DFT results

At the r²SCAN ΔSCF on r²SCAN+rVV10 geometries level, a Mo atom (in MoO2; bonded to 2 O, and to 3 O of the surface) of the adsorbed product of the step O-H* + O-MoO2Cl* → (O)2MoO2* + HCl (earlier: MoO2Cl2 binds at O-H and loses Cl as HCl) on hydroxylated monoclinic HfO$_{2}$(001) surface (7.6 bridging OH/nm²) (coverage 0.95 per nm²) (remark: not checked against measurements; the product may have lower forms; less sure for a transition metal in a compound) shows an initial-state term of the Mo 3d5/2 BE shift against Mo with bonds to 2 O and 2 Cl in MoO$_{2}$Cl$_{2}$ vapour of -0.52 eV.
At the r²SCAN ΔSCF on r²SCAN+rVV10 geometries level, a Mo atom (in ClMoO2; bonded to 2 O and Cl, and to C of the surface) of the adsorbed product of the step C-H* + MoO2Cl2 → C-MoO2Cl* + HCl on diamond(111) slab whose top C atoms each bear a single H (coverage 1.14 per nm²) (remark: not checked against measurements; the product may have lower forms; less sure for a transition metal in a compound) shows an initial-state term of the Mo 3d5/2 BE shift against Mo with bonds to 2 O and 2 Cl in MoO$_{2}$Cl$_{2}$ vapour of -1.68 eV.